{"formula": "MnPt₃Fe₄", "sg": "Pmmm", "xc": "DFT (r2SCAN)", "mean atomic volume [Å³ per atom]": 14}
{"formula": "TaSi₃C₄", "sg": "Amm2", "xc": "GFN1-xTB (tight binding)", "mean atomic volume [Å³ per atom]": 12}